reaction Ru(dmpd)2* + H* → Ru(dmpd)* + Hdmpd* on Ru(10-11), Hdmpd: 2,4-dimethyl-1,3-pentadiene, dmpd: 2,4-dimethylpentadienyl by rev-vdW-DF2 (remark: this method puts whole depositions too far uphill) -> reaction energy E_rxn, non-interacting separate adsorbates -3.82 eV
CH2CCH* → CHCCH* + H* on Mo(110) by r²SCAN+rVV10//rev-vdW-DF2 (remark: not checked against measurements) -> reaction energy E_rxn, non-interacting separate adsorbates -0.42 eV